First-principles data

[hybrid DFT (HSE06)] rhombohedral ordered LiTa0.125Nb0.875O3 (R3), V_O defect, on the 9b lattice site at 0.02, 0.67, 0.22 (remark: further charges may be stable): (2+/+) defect level above the top of the valence band = 3.99 eV, (2+/+) defect level below the bottom of the conduction band = 1.14 eV, (+/0) defect level above the top of the valence band = 4.54 eV, (+/0) defect level below the bottom of the conduction band = 0.59 eV
[hybrid DFT (HSE06)] trigonal Mg2In2Se5 (P-3m1), V_Se defect, 1a site at (0, 0, 0) (remark: further charges may be stable): (2+/+) defect level above the top of the valence band = 1.39 eV, (2+/+) defect level below the bottom of the conduction band = 0.06 eV, (+/0) defect level above the top of the valence band = 1.43 eV, (+/0) defect level below the bottom of the conduction band = 0.01 eV
[r2SCAN with HSE06 band edges] orthorhombic LaInO3, H_i defect: (+/-) defect level above the top of the valence band = 3.82 eV, (+/-) defect level below the bottom of the conduction band = 0.48 eV
[r2SCAN with HSE06 band edges] Mg2PN3 (Cmc21), Mg vacancy (remark: further charges may be stable): (-/2-) defect level above the top of the valence band = 1.61 eV, (-/2-) defect level below the bottom of the conduction band = 3.45 eV
[r2SCAN with HSE06 band edges] hexagonal YInO3 (P63cm), Mg_In defect: (0/-) defect level above the top of the valence band = 1.11 eV, (0/-) defect level below the bottom of the conduction band = 2.45 eV
[hybrid DFT (HSE06)] 3C-SiC (F-43m), Co on Si's site: (+/0) defect level above the top of the valence band = 1.02 eV, (+/0) defect level below the bottom of the conduction band = 1.21 eV, (0/-) defect level above the top of the valence band = 1.40 eV, (0/-) defect level below the bottom of the conduction band = 0.83 eV, (-/2-) defect level above the top of the valence band = 1.89 eV, (-/2-) defect level below the bottom of the conduction band = 0.34 eV
[hybrid DFT (HSE06)] monoclinic BaRh2Si9 (C2/c), Ga_Si defect, Wyckoff position 8f (0.0, 0.34, 0.52): (0/-) defect level above the top of the valence band = 0.00 eV, (0/-) defect level below the bottom of the conduction band = 0.34 eV
[r2SCAN with HSE06 band edges] tetragonal ordered CuGa0.5Al0.5Se2 (I-42m), N_Se defect (remark: further charges may be stable): (0/-) defect level above the top of the valence band = 0.38 eV, (0/-) defect level below the bottom of the conduction band = 0.98 eV
[r2SCAN with HSE06 band edges] orthorhombic Al2O3 (Pbcn), N_O defect, on the 8d position, fractional coordinates 0.15, 0.39, 0.4: (3+/2+) defect level above the top of the valence band = 0.84 eV, (3+/2+) defect level below the bottom of the conduction band = 6.65 eV, (2+/+) defect level above the top of the valence band = 1.10 eV, (2+/+) defect level below the bottom of the conduction band = 6.39 eV, (+/0) defect level above the top of the valence band = 1.66 eV, (+/0) defect level below the bottom of the conduction band = 5.83 eV
[DD-RSH-CAM] Li2Mg2(SO4)3 (Pbcn), Li on Mg's site (remark: further charges may be stable): (0/-) defect level above the top of the valence band = 3.06 eV, (0/-) defect level below the bottom of the conduction band = 7.98 eV
[DD-RSH-CAM] sulvanite-type Cu3TaS4, W_Ta defect: (+/0) defect level above the top of the valence band = 1.94 eV, (+/0) defect level below the bottom of the conduction band = 1.66 eV, (0/-) defect level above the top of the valence band = 2.97 eV, (0/-) defect level below the bottom of the conduction band = 0.63 eV
[hybrid DFT (HSE06)] monoclinic ZrO2, V_O defect, Wyckoff position 4e at (0.43, 0.17, 0.66) (remark: further charges may be stable): (2+/+) defect level above the top of the valence band = 3.72 eV, (2+/+) defect level below the bottom of the conduction band = 1.53 eV, (+/0) defect level above the top of the valence band = 4.14 eV, (+/0) defect level below the bottom of the conduction band = 1.12 eV